Calculated properties

With DFT (PBEsol), we obtain for YbC6 (space group #194) (remark: doubtful) a formation energy of -0.10 eV per atom.
Calculations on a sheet of VNi3Te8 (in-plane strain: +0.75%, biaxial) with DFT (LDA) yield a density of states within about 0.2 eV of the Fermi level of 0.725 states/eV per atom, a spin polarisation near the Fermi level of 18.62 % and a largest spin moment on one atom of 1.047 μB.